Within transition-state theory on rev-vdW-DF2//r2SCAN+rVV10 (no better than guessing on published processes), the initial uptake of (1-ethyl-1,4-cyclohexadiene)(ethylbenzene)ruthenium with no inhibitor on Cu2O(100) (native Cu oxide model, 5.6 bridging OH/nm²) vs. a-SiO2 (4.1 OH/nm²) (partial pressure of the precursor: 10 Pa) (remark: this method missed its lab check on sticking probabilities; first steps on ideal surfaces, not a film's selectivity; one patch of a glass that a learned potential made; the limits are for a further step that takes 1 s or no time; the reference surface relaxed to a lower form; the slab has a lower form; this approach missed its lab check on selectivity; uptake on SiO2 is rough; uptake on oxidised Cu may be too low) is found to have a lower limit of log10(uptake rate on oxidized Cu / uptake rate on SiO2) at 150 °C of -19.3, a lower limit of log10(uptake rate on oxidized Cu / uptake rate on SiO2) at 250 °C of -18.4, a lower limit of log10(uptake rate on oxidized Cu / uptake rate on SiO2) at 350 °C of -17.6, an upper bound on log10(r_ox-Cu/r_SiO2) at 150 °C of -7.7, an upper bound on log10(r_ox-Cu/r_SiO2) at 250 °C of -3.6 and an upper bound on log10(r_ox-Cu/r_SiO2) at 350 °C of -2.5.